| crystal | system | method | remark | result |
|---|---|---|---|---|
| aqueous cleavage of the Ge-O bond of GeH2(SiH3)-OH (a cluster model of SiGe) by OH⁻ | 3 further explicit waters, etchant at 1 mol/L, associative path | DLPNO-CCSD(T)/CBS//B3LYP-D4 plus ωB97M-V/SMD solvation | this method missed its lab check; the change with temperature is unreliable | log10 of the Eyring rate per bond in s⁻¹ (80 °C, 1 mol/L of etchant) 4.1 |
| Si–H oxidation reaction between Si(OH)₂F-H and H₂O₂ in water | 3 further explicit waters, etchant at 1 mol/L, multistep oxidation | PBE0-D3(BJ)/SMD//B3LYP-D4 | this method missed its lab check; the change with temperature is unreliable | log10 of the Eyring rate per bond in s⁻¹ (80 °C, 1 mol/L of etchant) -2.0 |
| wet-etch step in which HF and H₃O⁺ in water jointly break the Y-O bond of the Y₂O₃ cluster model Y(OH)F(H₂O)-OY(OH)₂(H₂O) | 3 further explicit waters, etchant at 1 mol/L, its parts already together, a path on which the metal first binds the new group | LC-ωPBE-D3(BJ)/SMD//B3LYP-D4 | this method missed its lab check; the change with temperature is unreliable; rough, as its top isn't a saddle; the metal has fewer neighbors than in many solids, so may react far more easily than its film; the metal may hold too few waters; ωB97M-V's barriers on metals are below measured ones; forms with a further bridge, which can be much lower, were left out | log10 of the Eyring rate per bond in s⁻¹ (80 °C, 1 mol/L of preassociated etchant) 5.5 |
| aqueous cleavage of the Si-N bond of Si(OH)3-NHSiH3 (a cluster model of silicon nitride) by NH2OH (by its O) | 3 further explicit waters, etchant at 1 mol/L, associative path | PBE0-D3(BJ)/SMD//B3LYP-D4 | this method missed its lab check; the change with temperature is unreliable; ωB97M-V's Si-N barriers are far below those from measured etch rates | log10 of the Eyring rate per bond in s⁻¹ (80 °C, 1 mol/L of etchant) -0.1 |
| the aqueous cleavage of the Si-H bond of Si(SiH3)3-H (a cluster model of silicon) by HF | 3 further explicit waters, etchant at 1 mol/L, direct path with no adduct | r2SCAN-D4/SMD//B3LYP-D4 | this method missed its lab check; the change with temperature is unreliable | log10 of the Eyring rate per bond in s⁻¹ (80 °C, 1 mol/L of etchant) -2.9 |
| the aqueous cleavage of the Si-O bond of Si(OSiH3)F2-OSiH3 (a cluster model of SiO2) by H2F3⁻ | 3 further explicit waters, etchant at 1 mol/L, associative path | LC-ωPBE-D3(BJ)/SMD//B3LYP-D4 | this method missed its lab check; the change with temperature is unreliable | log10 of the Eyring rate per bond in s⁻¹ (80 °C, 1 mol/L of etchant) 5.2 |
| the aqueous cleavage of the B-O bond of B(OH)2-OSi(OH)3 (a cluster model of borosilicate glass) by HCl | 3 further explicit waters, etchant at 1 mol/L, its parts already together, associative path | LC-ωPBE-D3(BJ)/SMD//B3LYP-D4 | this method missed its lab check; the change with temperature is unreliable | log10 of the Eyring rate per bond in s⁻¹ (80 °C, 1 mol/L of preassociated etchant) -2.3 |
| the aqueous cleavage of the Si-N bond of SiH(OH)2-NHSiH3 (a cluster model of silicon nitride) by acid hydrolysis with H3O⁺ | 3 further explicit waters, etchant at 1 mol/L, associative path | ωB97M-V/C-PCM//B3LYP-D4 | this method missed its lab check; the change with temperature is unreliable; the vibrations don't confirm a saddle; ωB97M-V's Si-N barriers are far below those from measured etch rates | log10 of the Eyring rate per bond in s⁻¹ (80 °C, 1 mol/L of etchant) 6.7; log10 of the Eyring rate per bond in s⁻¹ (160 °C, 1 mol/L of etchant) 6.1 |
| the aqueous oxidation of the Si-Si bond of SiH2(OH)-SiH2PH2 (a cluster model of phosphorus-doped silicon) by HO2⁻ | 3 further explicit waters, etchant at 1 mol/L, multistep oxidation | r2SCAN-D4/SMD//B3LYP-D4 | this method missed its lab check; the change with temperature is unreliable | log10 of the Eyring rate per bond in s⁻¹ (80 °C, 1 mol/L of etchant) 7.2 |
| F⁻-induced Si–Si bond scission in the silicon model cluster Si(OH)₃–SiH₃ in water | 2 further explicit waters, etchant at 1 mol/L, associative path | DLPNO-CCSD(T)/CBS//B3LYP-D4 plus ωB97M-V/SMD solvation | this method missed its lab check; the change with temperature is unreliable; B3LYP-D4 and ωB97M-V disagree, so the saddle may be misplaced | log10 of the Eyring rate per bond in s⁻¹ (80 °C, 1 mol/L of etchant) 5.4 |
| the aqueous cleavage of the Si-Ge bond of SiH(OH)2-GeH3 (a cluster model of SiGe) by HF2⁻ | 3 further explicit waters, etchant at 1 mol/L, associative path | r2SCAN-D4/SMD//B3LYP-D4 | this method missed its lab check; the change with temperature is unreliable; ωB97M-V's barriers for Ge and SiGe are far above those from measured etch rates | log10 of the Eyring rate per bond in s⁻¹ (80 °C, 1 mol/L of etchant) 5.2 |
| H₃O⁺-mediated Si–N bond hydrolysis in Si(OH)₃–NHCH₃ (SiCN cluster model) in aqueous solution | 3 further explicit waters, etchant at 1 mol/L, associative path | r2SCAN-D4/SMD//B3LYP-D4 | this method missed its lab check; the change with temperature is unreliable; ωB97M-V's Si-N barriers are far below those from measured etch rates | log10 of the Eyring rate per bond in s⁻¹ (80 °C, 1 mol/L of etchant) 8.3; log10 of the Eyring rate per bond in s⁻¹ (160 °C, 1 mol/L of etchant) 9.0 |